First-principles data

Q: What does PBE0@PBE give for strontiofluorite (SrF2)?
A: The theoretical VBM–CBM gap is 9.92 eV.

Q: What does HSE06 give for L12 SnPd3?
A: The theoretical VBM–CBM gap is 0.00 eV.

Task: estimate the PBEsol result for TaTiN2 [P-6m2] (lattice fixed to that of HfTaN2).
Answer: theoretical VBM–CBM gap 0.00 eV

Task: estimate the LDA result for TiHfB2 [P4/mmm].
Answer: theoretical VBM–CBM gap 0.00 eV